Calculated properties

Formula & Space group & Case & Theory & Remark & Result \\
\hline
In3AgP2Se2 & P-4m2, tetragonal & - & hybrid DFT (HSE06) & - & calculated band gap 0.94 eV \\
In2MgCu2S5 & C2, monoclinic & (30-1) slab & DFT (r2SCAN) & - & surface energy 0.59 J/m² \\
In2HgCu2S5 & Cm, monoclinic & - & hybrid DFT (HSE06) & - & volume 22.4 Å³ per atom \\
HgAg2SiS4 & I-42m, tetragonal & - & DFT (r2SCAN) & - & energy of formation -0.41 eV per atom \\
HfTlSe2 & P-3m1, trigonal & (0001) slab & r2SCAN+rVV10 & - & surface energy 0.38 J/m² \\
TaAgCa2O6 & P2_1/m, monoclinic & - & DFT (r2SCAN) & - & volume 12.9 Å³ per atom \\
Ag3SiS4 & I-42m, tetragonal & - & PBEsol with the coupling to phonons & - & Sommerfeld coefficient γ 36.44 mJ/(mol K²) \\
Al9Si2O19B & Pmn2_1, orthorhombic & - & r2SCAN0 & without LO-TO splitting & top optical phonon 1384 cm⁻¹ \\
Mn2Gd2Si2C & C2/m, monoclinic & - & DFT (r2SCAN) & the magnetic order is undecided & largest atomic moment 7.00 μB; magnetisation 1.39 T; size of the spin polarisation at Fermi level 24 %; lead of parallel spins over the best other order -84 meV per magnetic atom \\
Ir4CaSi3 & P4/mmm, tetragonal & - & r2SCAN with the coupling to phonons & - & Sommerfeld coefficient γ in r2SCAN 8.37 mJ/(mol K²) \\
In2CdSe2S2 & F-43m, cubic & (100) slab & r2SCAN+rVV10 & may be polar & surface energy 0.63 J/m² \\
Zr3HfO & Pm-3m, cubic & - & anisotropic Eliashberg theory in r2SCAN & - & superconducting temperature by anisotropic Eliashberg theory in r2SCAN 0.6 K \\
Y4C5 & Pbam, orthorhombic & - & r2SCAN+rVV10, from the optical spectrum & - & plasma energy of the free electrons 3.32 eV \\
Ni12Mn3Ta & Im-3m, cubic & (110) slab & DFT (r2SCAN) & - & surface energy 2.47 J/m² \\
TaFeMn2O6 & R3, rhombohedral & - & HSE06, on the structure from r2SCAN+U, of the electrons alone, at long wavelengths & - & birefringence 0.151; refractive index 2.223 \\
NiGaGe & F-43m & - & DFT (r2SCAN) & - & resistivity at 300 K of a square wire 8 nm wide in r2SCAN, with any correction for spin-orbit coupling 17.8 μΩ cm; Drude lifetime of the electrons at 300 K in r2SCAN, with any correction for spin-orbit coupling 9.3 fs; phonon-limited resistivity at 77 K by Ziman's formula in r2SCAN, with any correction for spin-orbit coupling 1.51 μΩ cm; plasma energy in r2SCAN, with any correction for spin-orbit coupling 7.40 eV; rise of the phonon-limited resistivity with temperature at 300 K in r2SCAN, with any correction for spin-orbit coupling 0.362 % per K; ratio of the highest to the lowest resistivity by direction in r2SCAN, with any correction for spin-orbit coupling 1.00 \\
Ti5GaSb3 & P63/mcm & (0001) surface & DFT (r2SCAN) & - & surface energy 1.40 J/m² \\
Mg2OSe & Pmmn, orthorhombic & - & hybrid DFT (HSE06) & - & calculated band gap 3.57 eV \\
Al3ErGe3 & R-3, rhombohedral & - & Boltzmann equation in the hybrid HSE06 & without scattering by electrons; metallic, and in good metals electrons carry most of the heat; the lattice part leaves out scattering by electrons, so may be too high & ratio of the lattice thermal conductivity in HSE06 at 300 K in the best direction to that in the worst 1.18; lattice thermal conductivity in HSE06 at 300 K in the worst direction 3.92 W/(m K); mean lattice thermal conductivity at 300 K by the Boltzmann equation in HSE06 4.39 W/(m K) \\
HgAg2GeTeS3 & P1, triclinic & (10-1) slab & r2SCAN+rVV10 & - & surface energy 0.36 J/m² \\
Pd2LuSi & Pnma, orthorhombic & (101) slab & DFT (r2SCAN) & - & surface energy 1.54 J/m² \\
baddeleyite-type TaON & - & (11-1) slab & DFT (r2SCAN) & - & surface energy 1.44 J/m² \\
ScGaS3 & Cmc21 & - & HSE06+D3 & - & net moment 0.00 μB per atom \\
Ba2Ti11O24 & P1 & - & r2SCAN+rVV10 & - & volume 12.0 Å³ per atom \\
GeSiS3 & P2_1/c, monoclinic & gap: HSE06, wavelength: 193, period: 100, width: 30, height: 150 & an index that was given by hand & with an index that was given by hand & wire-grid extinction ratio at 193 nm 27.5 dB; wire-grid transmittance at 193 nm 28 %; film's refractive index n at 193 nm 1.96; film's extinction coefficient k at 193 nm 1.53 \\
KScC2O6 & R-3, rhombohedral & - & Boltzmann equation in r2SCAN & - & share of the lattice thermal conductivity that is tunnelling between modes at 300 K by the Boltzmann equation in r2SCAN 20.44 %; ratio of the best direction's lattice thermal conductivity to the worst's at 300 K by the Boltzmann equation in r2SCAN 3.15; lattice thermal conductivity in its worst direction at 300 K by the Boltzmann equation in r2SCAN 0.79 W/(m K); mean width of the phonons, as a share of their frequency, at 300 K by the Boltzmann equation in r2SCAN 5.75 %; mean lattice thermal conductivity in r2SCAN at 300 K 1.92 W/(m K) \\
VLi3O4 & Pmn2_1, orthorhombic & - & at 0 K, r2SCAN+rVV10 & - & largest clamped Pockels coefficient r 0.66 pm/V; clamped n³r in the best direction 3.6 pm/V; largest clamped n³r over the permittivity along the field 0.56 pm/V \\
Sc2In4O9 & P-3c1 & (01-12) surface & DFT (r2SCAN) & - & ionization potential 6.02 eV \\
Zr8C2N3 & C2/m, monoclinic & - & phonons alone in r2SCAN, at 300 K & - & mean free path of electrons at 300 K in r2SCAN 3.7 nm \\
Al5Co & I4/mcm, tetragonal & - & r2SCAN with the coupling to phonons & - & Sommerfeld coefficient γ in r2SCAN, with any correction for spin-orbit coupling 4.30 mJ/(mol K²) \\
MoMg3O6 & R3, rhombohedral & - & r2SCAN+rVV10 & - & net moment 0.00 μB per atom \\
ZrHf2O & P6_3/mmc, hexagonal & - & DFT (r2SCAN) & - & net moment 0.00 μB per atom \\